DFT results

crystal & symmetry & theory & remark & result \\
\hline
Ag2C2O6Sr & P-3, no. 147 & r2SCAN+rVV10 & elastically unstable & 15 component of the elastic stiffness tensor in Voigt notation -1.1 GPa \\
C10H4Cl2N2S & P-1, no. 2 & r2SCAN+rVV10 & - & 45 component of the elastic stiffness tensor in Voigt notation -1.0 GPa; 46 component of the elastic stiffness tensor in Voigt notation -1.4 GPa; 56 component of the elastic stiffness tensor in Voigt notation 0.2 GPa \\
HfNb5C4 & C2/m & r²SCAN & - & 46 component of the elastic stiffness tensor in Voigt notation -26.4 GPa \\
Al4Cu3La2Pd & P-4m2, no. 115 & r²SCAN & - & 11 component of the elastic stiffness tensor in Voigt notation 152 GPa; 12 component of the elastic stiffness tensor in Voigt notation 44.6 GPa; 13 component of the elastic stiffness tensor in Voigt notation 78.9 GPa; 33 component of the elastic stiffness tensor in Voigt notation 107 GPa; 44 component of the elastic stiffness tensor in Voigt notation 35.9 GPa; 66 component of the elastic stiffness tensor in Voigt notation 28.0 GPa \\
MnO3Se & P2_1/c, no. 14 & r2SCAN+U & - & 44 component of the elastic stiffness tensor in Voigt notation 25.0 GPa; 55 component of the elastic stiffness tensor in Voigt notation 22.3 GPa; 66 component of the elastic stiffness tensor in Voigt notation 4.4 GPa; 15 component of the elastic stiffness tensor in Voigt notation -0.7 GPa; 25 component of the elastic stiffness tensor in Voigt notation 6.3 GPa; 35 component of the elastic stiffness tensor in Voigt notation -4.3 GPa \\
C17H15NO4 & P1, no. 1 & r2SCAN+rVV10 & - & 24 component of the elastic stiffness tensor in Voigt notation -3.9 GPa; 25 component of the elastic stiffness tensor in Voigt notation 3.7 GPa; 26 component of the elastic stiffness tensor in Voigt notation -3.5 GPa; 34 component of the elastic stiffness tensor in Voigt notation -2.5 GPa; 35 component of the elastic stiffness tensor in Voigt notation 1.9 GPa; 36 component of the elastic stiffness tensor in Voigt notation -1.3 GPa \\
BKLi2O3 & Pnma, no. 62 & r²SCAN & - & 11 component of the elastic stiffness tensor in Voigt notation 71.9 GPa; 12 component of the elastic stiffness tensor in Voigt notation 28.9 GPa; 13 component of the elastic stiffness tensor in Voigt notation 45.5 GPa; 22 component of the elastic stiffness tensor in Voigt notation 74.3 GPa; 23 component of the elastic stiffness tensor in Voigt notation 48.6 GPa; 33 component of the elastic stiffness tensor in Voigt notation 89.8 GPa \\
Na2O3Sn & C2/c, no. 15 & r²SCAN & - & 11 component of the elastic stiffness tensor in Voigt notation 222 GPa; 12 component of the elastic stiffness tensor in Voigt notation 68.5 GPa; 13 component of the elastic stiffness tensor in Voigt notation 32.0 GPa; 22 component of the elastic stiffness tensor in Voigt notation 220 GPa; 23 component of the elastic stiffness tensor in Voigt notation 32.7 GPa; 33 component of the elastic stiffness tensor in Voigt notation 159 GPa \\
C2H7NO3S & P2_1/c, no. 14 & r2SCAN+rVV10 & - & 44 component of the elastic stiffness tensor in Voigt notation 10.6 GPa; 55 component of the elastic stiffness tensor in Voigt notation 15.9 GPa; 66 component of the elastic stiffness tensor in Voigt notation 12.1 GPa; 15 component of the elastic stiffness tensor in Voigt notation -3.5 GPa; 25 component of the elastic stiffness tensor in Voigt notation 4.0 GPa; 35 component of the elastic stiffness tensor in Voigt notation 2.6 GPa \\
NbPd6Pt2 & C2/m, no. 12 & r²SCAN & - & 46 component of the elastic stiffness tensor in Voigt notation -1.0 GPa \\
Al2GaRh5 & Pbam, no. 55 & r²SCAN & - & 11 component of the elastic stiffness tensor in Voigt notation 365 GPa; 12 component of the elastic stiffness tensor in Voigt notation 135 GPa; 13 component of the elastic stiffness tensor in Voigt notation 155 GPa; 22 component of the elastic stiffness tensor in Voigt notation 369 GPa; 23 component of the elastic stiffness tensor in Voigt notation 163 GPa; 33 component of the elastic stiffness tensor in Voigt notation 359 GPa \\
PtScZn11 & C2/m, no. 12 & r²SCAN & - & 44 component of the elastic stiffness tensor in Voigt notation 70.9 GPa; 55 component of the elastic stiffness tensor in Voigt notation 51.2 GPa; 66 component of the elastic stiffness tensor in Voigt notation 41.4 GPa; 15 component of the elastic stiffness tensor in Voigt notation -2.7 GPa; 25 component of the elastic stiffness tensor in Voigt notation 0.1 GPa; 35 component of the elastic stiffness tensor in Voigt notation 8.7 GPa \\